Simulation summary

Calculations on Cu2ZnSiSSe3 (space group Cm, monoclinic) with TM yield a mean electron effective mass of 0.14 electron masses.
With HISS, we obtain for FrAgSnCl6 (space group P312, trigonal) a mean electron effective mass of 0.83 electron masses.
With DFT-PBEsol, we obtain for Cs2KNa3I6 (space group Cm, monoclinic) a mean electron effective mass of 0.30 electron masses.
With DFT-HSE06, we obtain for CaMg2PBi (space group P3m1) (remark: doubtful) a mean electron effective mass of 0.16 electron masses.
With rVV10, we obtain for a sheet of Bi2PoSe2 (space group R3m) (2 layers) (remark: doubtful: the gap is so narrow that the bands may be inverted) a mean electron effective mass of 0.06 electron masses.
Calculations on AgCdHgAlTe4 (space group I-4, tetragonal) with mTASK yield a mean electron effective mass of 0.14 electron masses.
With HISS, we obtain for a 2D sheet of ScTeI (space group Pmmn, orthorhombic) (1 ML) (remark: doubtful) a mean electron effective mass of 0.45 electron masses.
Calculations on SrCa2N2 (space group P-3m1, trigonal) with r2SCAN+rVV10 yield a mean electron effective mass of 0.28 electron masses.
Calculations on a 2D sheet of Sn2PtSe6 (space group R-3, rhombohedral) (2 monolayers) with DFT (LDA) yield a mean electron effective mass of 0.81 electron masses.
With TASK, we obtain for Cu2CoIrS4 (space group Pm, monoclinic) (remark: doubtful) a mean electron effective mass of 0.56 electron masses.
With DFT-PBEsol, we obtain for Fe2AsPSe2 (space group P21) a mean electron effective mass of 2.33 electron masses.
Calculations on InAlGa2P3Sb (space group Pm, monoclinic) with DFT-r2SCAN yield a mean electron effective mass of 0.15 electron masses.
With DFT-PBEsol, we obtain for AlIn3O6 (space group Cm, monoclinic) a mean electron effective mass of 0.19 electron masses.
With HSE06+D3(BJ), we obtain for a sheet of Sn4GeS4Se6 (space group Cm) (1 layer) a mean electron effective mass of 0.35 electron masses.
Calculations on BeCu2Cl4 (space group I-42m, tetragonal) with M06-SX yield a mean electron effective mass of 0.36 electron masses.
With SG4, we obtain for CdSnO3 (space group P2_1/m, monoclinic) a mean electron effective mass of 0.20 electron masses.